PBEsol run on Al substituting for Co at the coincidence interface of Si-terminated CoSi2(111) with bcc Ta(110), one solute atom per 1.22 nm², matched at 5:8 surface cells, rotated by 24.7°, Ta strained by 0.5% and -1.5% (remark: not checked against measurements; an idealized interface, with no sites tried inside the Ta) finished: E_seg at the most stable segregation site, relative to a substitutional site in bulk CoSi2 (negative if bound) = -0.92 eV